Ge₄SSe₃ (Pm) was studied in rev-vdW-DF2, where its unit cell dimension a equals 4.387 Å, its lattice parameter b equals 3.836 Å, its c lattice constant equals 10.91 Å, its density equals 5.063 g/cm3, its average nearest-neighbour interatomic distance equals 2.539 Å and its ∠(a, c) of the conventional cell equals 90.33 degrees.